Task: estimate the hybrid DFT (HSE06) result for CsNaPb2Cl6 (space group R3, rhombohedral).
Answer: calculated band gap 3.83 eV

Task: estimate the r2SCAN+rVV10 result for Ba2MgS3 (space group Pnma, orthorhombic).
Answer: nearest neighbours (Mg–S) 2.39 Å and nearest neighbours (Ba–S) 3.16 Å

Q: What does r2SCAN+rVV10 shifted to the HSE06 gap give for Ba2SI2 (space group R-3m, rhombohedral)?
A: The onset of direct absorption at 1 per μm is 3.90 eV, the calculated onset above band gap is 0.28 eV, the onset of direct absorption at 10 per μm is 4.04 eV, the direct absorption at 589 nm is 0.00 per μm and the efficiency of an ideal solar cell 0.5 μm thick by direct absorption is 0.1 %.

Q: What does DFT (r2SCAN) give for LiBa5GaN3F5 (space group Pnma, orthorhombic)?
A: The electron mass (along b) is 1.2 m_e, the electron mass (along a) is 3.2 m_e and the electron mass (along c) is 4.7 m_e.

Task: estimate the DFT (r2SCAN) result for FrAgGeO3 (space group C2/m, monoclinic).
Answer: quadrupole coupling size (Ge) 57.2 MHz and highest NQR line (Ge) 9.27 MHz

Task: estimate the DFT (r2SCAN) result for SrLa2Ni (space group R3m, rhombohedral).
Answer: nearest neighbours (La–Ni) 2.82 Å and nearest neighbours (Sr–Sr) 4.16 Å

Task: estimate the DFT (r2SCAN) result for RbCuPdS5 (space group P2_1/m, monoclinic).
Answer: energy of formation -0.54 eV/atom

Q: What does DFT (r2SCAN) give for MgNi6Al8 (space group R-3, rhombohedral)?
A: The wavelength (dip in reflectance) is 440 nm and the reflectance (dip in reflectance) is 37 %.

Q: What does r2SCAN+rVV10 give for C18H26N4O10S2 (space group P-1, triclinic)?
A: The energy above hull is 157 meV/atom, the cohesive energy is 4.67 eV/atom and the density is 1.65 g/cm³.

Q: What does DFT (r2SCAN) give for CaRhSi2 (space group Pnma, orthorhombic)?
A: The width of hyperbolic range is 0.00 eV and the mean interband ε2 from 800 to 2500 nm is 30.

Q: What does DFT (r2SCAN) give for BaAuIn2Al (space group I4mm)?
A: The volume is 26.1 Å³/atom.

Task: estimate the DFT (r2SCAN) result for the 99Ru Mössbauer spectrum of Sc5Ni4Ru (space group P4/mmm, tetragonal).
Answer: isomer shift against Ru metal (Ru) -0.02 mm/s, quadrupole coupling (Ru) 0.40 mm/s, field gradient Vzz (Ru) 5.21 ×10²¹ V/m² and field gradient's asymmetry (Ru) 0.00

Q: What does r2SCAN+U+rVV10 shifted to the HSE06 gap give for MoOSeCl7 (space group P-1, triclinic)?
A: The refractive index at 589 nm (at 35° from a) is 2.26, the refractive index at 589 nm (at 18° from b) is 2.30 and the refractive index at 589 nm (at 38° from c) is 2.40.

Q: What does DFT (r2SCAN) give for Co3RhIr4 (space group Pmma, orthorhombic)?
A: The nearest neighbours (Co–Ir) is 2.58 Å and the nearest neighbours (Rh–Ir) is 2.64 Å.

Q: What does hybrid DFT (HSE06) give for Zr2(PO4)2(SeO4) (space group Cc, monoclinic)?
A: The calculated least direct gap is 5.43 eV and the calculated band gap with spin-orbit coupling is 5.43 eV.

Q: What does DFT (r2SCAN) give for Mg3Ag4Zn2 (space group C2/m, monoclinic)?
A: The shear modulus is 25.7 GPa, the Young's modulus is 69.4 GPa, the Poisson ratio is 0.35, the density is 6.90 g/cm³, the hydrostatic bulk modulus is 78.9 GPa and the universal anisotropy index is 7.5.

Q: What does DFT (r2SCAN) give for SrPtGa (space group Pnma)?
A: The states at the Fermi level per eV per atom of its element (Sr 4d) is 0.59, the states at the Fermi level per eV per atom of its element (Pt 5d) is 0.36, the states at the Fermi level per eV per atom of its element (Ga 4s) is 0.050 and the states at the Fermi level per eV per atom of its element (Ga 4p) is 1.10.

Task: estimate the hybrid DFT (HSE06) result for NiCrF6 (space group R-3, rhombohedral).
Answer: sizes of the largest moments within atomic spheres (Ni) 1.77 μB and sizes of the largest moments within atomic spheres (Cr) 1.63 μB

Task: estimate the DFT (r2SCAN) result for Y2Ni3Cu4 (space group Fmmm, orthorhombic).
Answer: volume 14.4 Å³/atom

Task: estimate the DFT (r2SCAN) result for CuZn3Ga (space group Cmcm, orthorhombic).
Answer: energy of formation -0.02 eV/atom

Q: What does r2SCAN+rVV10 shifted to the HSE06 gap give for C10H12O2 (space group P-1)?
A: The refractive index at 589 nm (at 43° from c) is 1.56, the refractive index at 589 nm (at 41° from a) is 1.64 and the refractive index at 589 nm (at 12° from b) is 1.73.

Task: estimate the DFT (r2SCAN) result for La2MgPd3Si4 (space group P-4m2, tetragonal).
Answer: energy of formation -0.84 eV/atom

Task: estimate the DFT (r2SCAN) result for Ir2CuGa2 (space group P4/mbm, tetragonal).
Answer: interband ε2 (0.5 eV) 50, interband ε2 (0.75 eV) 47, interband ε2 (1 eV) 30, interband ε2 (1.25 eV) 26, interband ε2 (1.5 eV) 25 and interband ε2 (2 eV) 19

Task: estimate the DFT (r2SCAN) result for Y8CuAl3 (space group P6_3mc, hexagonal).
Answer: mean Bader charge (Y) 1.23 e, mean Bader charge (Cu) -2.64 e and mean Bader charge (Al) -2.40 e